DFT results

formula & case & theory & remark & E$_{seg}$ vs. substitutional solute in bulk CuAl$_2$ (E$_{seg}$ < 0: segregation favored) [eV] \\
\hline
molybdenum substituting for aluminum at the Σ5 (310)[001] symmetric tilt grain boundary in θ-CuAl$_2$ & substitutional at the most compressed Al site, one solute per 0.91 nm² & r²SCAN & not checked against measurements & 0.41 \\